r2SCAN with HSE06 band edges gives a substitutional Sb impurity at the B site in cubic boron nitride (remark: an unsure finite-size correction; the host's gap may be too narrow) a transition level above valence band (+2/+1) of 3.94 eV and a transition level below conduction band (+2/+1) of 1.85 eV.
CCSD(T)//ωB97X-D3(BJ) gives the gas-phase dissociative electron attachment e⁻ + WH2F4 → WHF4⁻ + H (remark: not checked against measurements) a thermochemical threshold energy at 0 K of -0.31 eV.
PBE0-D3(BJ) gives the gas-phase reaction InMe2(NiPr2) → InMe2(NHiPr) + propene (remark: not checked against measurements) a reaction enthalpy at 298 K of 73.5 kJ/mol and a reaction entropy at 298 K and 1 bar of 195 J/(mol K).
DFT-r2SCAN gives a Hf atom (bonded to 4 O at 1.98 to 2.29 Å, 1 Al at 2.91 Å and 1 Ti at 3.27 Å; 2.6 Å into the monoclinic HfO2(001) from the electrode's outer plane) in a stack of (001)-oriented monoclinic HfO₂ between (001)-oriented Ti₃AlC electrodes (remark: one small model of the interface; the stack's own moments are left out) a Bader charge of Hf (ground state) of 2.02 e and a gain of electrons on the atom with a core hole (in the bands within about 1 eV of the Fermi level) of 0.94.
RPBE//r2SCAN+rVV10 predicts that dichlorobis(cyclopentadienyl)hafnium adsorbed on W (110), bare (1.13 nm² surface unit cell) (remark: not checked against measurements; the adsorbed molecule has a nearly broken bond) has a molecular adsorption energy (negative if bound) of 0.66 eV.
r2SCAN on rescaled PBEsol geometries predicts that cleavage along a (0001) plane doped with Te at Co sites in cobalt (P6₃/mmc) (1 Te per 4 primitive in-plane unit cells (planar density 4.78 × 10¹⁴ cm⁻²), electrically neutral cell, fracture plane between layers initially 1.98 Å apart) (remark: the same calculation in PBEsol missed its lab check) has a change in the relaxed work of separation per Te atom (its segregation energy from the crystal to the new surface, negative if it embrittles) of -3.29 eV and a relative change in the relaxed work of separation (from the pure crystal's) of -56.9 %.
optB88-vdW//r2SCAN+rVV10 gives the reaction [C2H5O]* + Ru(tmm)(CO)3 → [C2H5O]Ru(tmm)(CO)2* + CO (Ru(tmm)(CO)3 = tricarbonyl(trimethylenemethane)ruthenium) at a full inhibitor layer of ethanol (bound by EtOH + OH* → C2H5O* + H2O; 4.1 per nm²), less one molecule per cell, on a-TiO₂ with an OH site density of 4.1 sites/nm² (1.46 nm² surface unit cell) (remark: not checked against measurements; an unconfirmed saddle; one patch of a glass that a learned potential made) a transition-state energy (relative to the separated reactants) of 0.82 eV and an activation barrier (from the adsorbed state) of 1.63 eV.
rev-vdW-DF2 gives 3C-SiC (F-43m) (remark: not checked against measurements) a harmonic free energy of formation at 200 °C of -0.248 eV/atom, a harmonic free energy of formation at 300 °C of -0.244 eV/atom and a harmonic free energy of formation at 400 °C of -0.240 eV/atom.